compound	space group	system	method	remark	result
Y2Ni12As7	P-6	+1% biaxial strain in the (0001) plane	PET-OMat-S (machine-learned potential)	-	volume 14.0 Å^3/atom
B$_{3}$Al$_{2}$P$_{3}$As$_{2}$	Imm2	-	r2SCAN	doubtful	average electron effective mass 0.34 m_0
Cu$_{3}$IrTi$_{4}$	P4/mmm	-	PBEsol	-	enthalpy of formation -0.28 eV atom⁻¹
Ti$_{2}$CaSr$_{2}$O$_{7}$	I4mm	ε$_{biax}$ = +0.75% in the (100) plane	PBE	-	calculated lowest direct band-gap energy E$_{dir}$ 2.165 eV
TiHf$_{3}$O$_{8}$	C222	ε$_{biax}$ = +2% in the (001) plane	PBE	-	strain energy per atom 6.036 meV per atom; mean in-plane stress (negative in compression) 3.752 GPa
CrPSe$_{4}$	-	nanosheet, biaxial in-plane strain ε = +2.4%	PBEsol	-	mean distance to the closest neighbouring atom 2.275 Å; thickness between the outermost atoms 3.697 Å; shortest Se–neighbor distance in the first coordination shell 2.200 Å; longest Se–X distance (X = first-shell neighbor) 2.564 Å
SnBiSbTe4	-	sheet	PBEsol	-	average electron effective mass 0.10 m_0
NbZrCaBaO$_{6}$	F$\bar{4}$3m	in the BaSrZrNbO$_{6}$ lattice	PBE	-	density of electronic states g(E) within roughly 0.2 eV on either side of the Fermi level 0.206 states/eV per atom
MoWN$_{2}$	P$\bar{3}$m1	ε$_{biax}$ = +1% in the (11$\bar{2}$0) plane	revPBE	-	density of electronic states g(E) within roughly 0.2 eV on either side of the Fermi level 0.450 states/eV per atom; average band velocity magnitude at E$_{F}$ 7.238 10⁵ m/s
HgZn4S4Se	R3m	-	PBEsol	-	ρ 5.286 g/cm³; mean distance to the closest neighbouring atom 2.352 Å; a-axis length 3.890 Å; lattice parameter c 48.14 Å; average Hg-site bond length (4 nearest neighbors) 2.506 Å
spinel Ga$_{2}$MgO$_{4}$	-	-	MACE-MPA-0 (machine-learned potential)	-	Debye temperature from elastic wave velocities 574.0 K
AlSc$_{2}$YN$_{4}$	Cm	+2% biaxial strain in (001), no Poisson relaxation	PBEsol	-	calculated E$_{g}$ 0.31 eV